| Formula | Space group | Theory | Volume per atom [Å^3/atom] |
|---|---|---|---|
| MgCdCr4Se8 | F-43m | GGA-PBEsol | 21.5 |
| rock-salt HfC | - | LDA | 12.0 |